Computed values

NiLaAs [P6_3/mmc] by HSE06 => min. optical phonon freq. at Γ (imag. as negative) 89.01 cm⁻¹
Ag3SF [R3] by PBEsol => volume per atom 18.5 A^3/atom
C54-TiSi2 by HSE06 => electronic density of states near the Fermi level (within about 0.2 eV) 0.284 states/eV per atom
Al2GaIn2N5 [R3m] by DSH => computed Eg (direct) 2.272 eV
TiTa3N4 [P-6m2] by r2SCAN-L => volume per atom 10.7 A^3/atom
LaNa2CsCl6 [R3] by PBEsol => C33 20.27 GPa, C44 6.52 GPa, Poisson's ratio (Voigt–Reuss–Hill average) 0.329, isotropic aggregate VP 2.767 km/s, polycrystalline transverse sound velocity 1.398 km/s, Debye temperature from elastic wave velocities 149.7 K
GaInS2 [Cm] by r2SCAN+rVV10 => formation enthalpy -0.73 eV/atom
CoLiO2 [Pmmn] by LDA => computed electronic band gap 0.00 eV